DFT results

[r2SCAN molecular dynamics] amorphous HfO₂ with 6.7 OH per 100 Å², then with 6.7 OH per 100 Å² replaced by F, recoil ejection of HfF from the surface, kick along the outward normal to the group HfF as a whole, which has 2 Hf-O and 3 Hf-F bonds to the surface and whose Hf lies 1.90 Å below the highest atom, 1.19 nm² cell at 0 K, one trajectory after a recoil of 16.91 eV, the departing fragment being the kicked atoms with any ligands that hung on them, less any that have broken away (remark: a learned potential made the glass): kinetic energy of the departing fragment along the normal (at 14.26 fs) = 14.98 eV, kinetic energy of the departing fragment along the normal (at 26.52 fs) = 11.77 eV, kinetic energy of the departing fragment along the normal (at 42.92 fs) = 7.42 eV, kinetic energy of the departing fragment along the normal (at 66.58 fs) = 3.77 eV, kinetic energy of the departing fragment along the normal (at 95.23 fs) = 1.84 eV, kinetic energy of the departing fragment along the normal (at 133.89 fs) = 1.76 eV